Calculated properties

According to r2SCAN meta-GGA, ordered Zr0.5Ti0.5C [R-3m] has a rigidity modulus of 175 GPa and a modulus of elasticity in tension of 423 GPa.
At the HSE06 hybrid DFT level, La3Cu3Bi4 [I-43d] shows a formation enthalpy of -0.8 eV atom⁻¹.
According to r2SCAN meta-GGA, BeSiO3 [Aem2] has an optical dielectric constant calculated with r2SCAN of 2.54.
At the r2SCAN+rVV10 level, Tl2ReO3F3 [P3m1] shows a rigidity modulus of 14 GPa and a modulus of elasticity in tension of 39 GPa.
According to r2SCAN meta-GGA, ScHfCo4 [F-43m] has a formation enthalpy of -0.3 eV atom⁻¹.
According to r2SCAN meta-GGA, Ti2GaO [P63/mmc] has a formation enthalpy of -1.6 eV atom⁻¹.
At the r2SCAN+U level, GaMoO3 [P63/mmc] (temperature: 300) shows a r2SCAN+U BTE 4ph share of heat-carrying phonon scattering at T = 300 K of 7.4 %, a phonon mean free path at 50% cumulative lattice thermal conductivity at 300 K (BTE, r2SCAN+U) of 220.6 nm and an increase in κ_L for isotopically pure versus natural material at 300 K in r2SCAN+U of 4.9 %.
At the r2SCAN+rVV10 level, MgAl2BiSbTe [P3m1] shows a mass density of 4.74 g/cm^3, an energy above the convex hull of competing phases of 46 meV atom⁻¹ and an E_coh of 3.24 eV atom⁻¹.
At the r2SCAN+rVV10 level, the (310) surface of Ga3AsS3 [Cm] shows a surface formation energy of 0.7 J m-2.
At the r2SCAN+rVV10 level, Cs2SnTe3 [C2/m] shows a mass density of 4.56 g/cm^3, an energy above the convex hull of competing phases of 6 meV atom⁻¹ and an E_coh of 2.97 eV atom⁻¹.
According to derived from AMSET without the carriers' screening of phonons (r2SCAN's bands fitted to HSE06's, with spin-orbit coupling), and from the phonons' Boltzmann equation (r2SCAN+rVV10), TlCuHfTe3 [Pnma] has a figure of merit zT at 600 K and optimal electron doping, with κ_l scaled from its 300 K value of 1.07.
At the r2SCAN meta-GGA level, Zr3NbN4 [C2/m] shows a B_0 of 272 GPa.